Calculated properties

NaPt₃B (space group P6/mmm), V_B (q = 0) center, relative to the pure elements, supercell of 30 atoms by GGA-PBEsol -> ΔE_f 1.9 eV